{"formula": "thermal ALD of Rh on Rh(211) from [RhCl(PF3)2]2, then O2, then H2", "case": "doses: 10 Pa for 2 s then 100 Pa for 10 s then 100 Pa for 10 s, with 5 s purges", "xc": "a mean-field microkinetic model on r2SCAN+rVV10//rev-vdW-DF2 (worse than guessing on published processes)", "remark": "this model missed its lab check; every site acts as a step edge in the model; saturation is unsure, as dense layers rebuild the surface; the slab's lower magnetic state isn't used; self-limited growth", "net Rh growth per cycle (200 °C) [atoms/nm²]": 4.2, "net Rh growth per cycle (300 °C) [atoms/nm²]": 8.6, "net Rh growth per cycle (400 °C) [atoms/nm²]": 9.2}